Fe3Ir in P4/mmm, (100) surface by DFT-r2SCAN → surface energy γ 2.5 J/m^2
LaMoO$_{4}$ in I4$_{1}$/a, tetragonal by DFT-r2SCAN (remark: the magnetic order is undecided) → site magnetic moment (max.) 0.43 μ_B, net magnetization 0.14 T, energy by which FM order is favored over the best competing order 0.0 meV per magnetic atom
WOI2Br in P42/mnm, temperature: 300 by Boltzmann equation in r2SCAN+rVV10 (remark: relaxed again to an a axis 7% shorter than its try's) → avg. lattice thermal conductivity (LTC) at 300 K with the r2SCAN meta-GGA 6.87 W/(m K), lowest directional κ$_{L}$ at 300 K (r2SCAN, phonon BTE) 0.49 W/(m K), highest-to-lowest directional ratio of lattice thermal conductivity κ$_{l}$ at 300 K obtained by solving the BTE with r2SCAN force constants 39.99, average phonon broadening relative to mode frequency at 300 K from the BTE with the r2SCAN functional 1.27 %, proportion of κ$_{L}$ due to wave-like phonon tunnelling at 300 K (Boltzmann equation, r2SCAN) 0.63 %
CaSc$_{2}$Te$_{4}$ in C2/m, monoclinic, temperature: 300 by Boltzmann equation in PET-MAD, on a structure that the potential relaxed and DFT didn't → mean phonon thermal conductivity κ$_{ph}$ at 300 K from the Peierls-Boltzmann equation with a learned interatomic potential 2.99 W/(m K), phonon thermal conductivity in the direction of highest conductivity at 300 K from Boltzmann transport calculations with an ML potential 4.21 W/(m K), lattice thermal conductivity along the least conductive direction at 300 K (BTE, machine-learned potential) 1.74 W/(m K), max-to-min anisotropy ratio of the phonon thermal conductivity at 300 K from BTE calculations with a machine-learned force field 2.42, MLIP-BTE average κ$_{lat}$ at 300 K with no isotope scattering 3.03 W/(m K), mean frequency-normalised phonon linewidth at 300 K from MLIP-based Boltzmann transport 1.95 %
KLiZn3O4 in Cm, element: K by r2SCAN, harmonic → square root of the one-axis MSD of potassium atoms at 298 K calculated with the r²SCAN functional 0.110 Å
spinel ZnGa$_{2}$O$_{4}$ by DFT-PBEsol → bulk modulus B 187 GPa; vs experiment: bulk modulus = 233 GPa (spinel)
Mn₂O₆Y in P3̄1m, no. 162, (101̄0) surface by DFT-r2SCAN → surface energy γ 0.7 J/m^2
LaCu6Si2 in P4/mmm by DFT-r2SCAN → bulk modulus B 124 GPa
KAgZrTe3 in P21/m by DFT-HSE06 → κ$_{L}$ along the highest-κ$_{L}$ direction (BTE, HSE06, 300 K) 1.50 W/(m K), increase in lattice thermal conductivity on isotopic purification at 300 K (HSE06) 0.42 %
pyrophanite (MnTiO$_{3}$), temperature: 300 by DFT-HSE06 (remark: without scattering by spins) → κ$_{L}$ along the highest-κ$_{L}$ direction (BTE, HSE06, 300 K) 7.43 W/(m K), mean phonon thermal conductivity κ$_{ph}$ at 300 K for isotopically pure material (Boltzmann transport, HSE06) 7.07 W/(m K), κ$_{lat}$ (a axis, 300 K, HSE06 BTE) 7.43 W/(m K), κ$_{L}$ along b at 300 K (BTE, HSE06) 7.43 W/(m K), κ$_{L}$ along c at 300 K (HSE06, phonon BTE) 6.32 W/(m K)
Al$_{3}$O$_{3}$N in R-3m, rhombohedral by DFT-HSE06 → κ$_{lat}$ (a axis, 300 K, HSE06 BTE) 40.28 W/(m K), κ$_{L}$ along b at 300 K (BTE, HSE06) 40.28 W/(m K), κ$_{L}$ along c at 300 K (HSE06, phonon BTE) 44.33 W/(m K), κ-weighted median phonon MFP (HSE06, BTE, 300 K) 100.2 nm, mean phonon thermal conductivity κ$_{ph}$ at 300 K for isotopically pure material (Boltzmann transport, HSE06) 41.67 W/(m K), τ$_{4ph}$⁻¹/τ$_{tot}$⁻¹ for heat-carrying phonons at T = 300 K (HSE06, Boltzmann equation) 3.0 %
Mn$_{3}$FeGe$_{2}$ in Amm2, orthorhombic by r2SCAN+rVV10 → net magnetic moment μ 0.0 μ_B/atom
CsCdAsO$_{4}$ in P2$_{1}$/m, monoclinic, (001) face by DFT-r2SCAN → IP 4.6 eV
TaCuSi in Pnma, orthorhombic by DFT-r2SCAN → heat of formation -0.4 eV per atom
Ge$_{5}$Te$_{6}$ in P-3m1, trigonal, temperature: 300, grain: 20 by Boltzmann equation in r2SCAN+rVV10 → average phonon broadening relative to mode frequency at 300 K from the BTE with the r2SCAN functional 2.44 %, proportion of κ$_{L}$ due to wave-like phonon tunnelling at 300 K (Boltzmann equation, r2SCAN) 13.53 %
La$_{2}$Cu$_{2}$Sn in P4/mbm, tetragonal by r2SCAN, for the best-conducting or the mean polarisation → first plasmon energy E$_{p}$ (best-conducting or mean polarisation) 12.45 eV
CaLa$_{4}$Mo$_{2}$O$_{12}$ in C2/m, monoclinic by r2SCAN+U → net magnetic moment μ 0.0 μ_B/atom
Sc$_{3}$Se$_{2}$S$_{2}$ in C2/m, monoclinic by linear response in PBEsol → electron-phonon interaction constant λ 0.28
HfTi3C4 in Cmmm by DFT-r2SCAN → elastic shear modulus 191 GPa, modulus of elasticity 458 GPa
Hf6CoSb2 in P-62m by DFT-r2SCAN → bulk modulus B 134 GPa
Ti$_{2}$Nb$_{2}$C$_{3}$ in R-3m, rhombohedral, spin-orbit: if heavy by r2SCAN with the coupling to phonons → Sommerfeld coefficient γ (r2SCAN, SOC-corrected where applicable) 4.50 mJ/(mol K²)
Na$_{2}$Mg$_{3}$F$_{8}$ in Cmcm, orthorhombic by r2SCAN+rVV10 → heat of formation -3.6 eV per atom
monazite-type CaSeO$_{4}$ in P2$_{1}$/c, monoclinic by DFT-r2SCAN → largest eigenvalue of κ$_{lat}$ (r2SCAN, phonon BTE, T = 300 K) 1.74 W/(m K)
Sr$_{3}$Al$_{2}$P$_{4}$ in C2/c, monoclinic, wavelength: 355, thickness: 2000, diameter: 50, bias: 3, gap: HSE06, bands: semilocal by HSE06, with r2SCAN's spin-orbit correction → calculated bandgap of the photodiode absorber 1.97 eV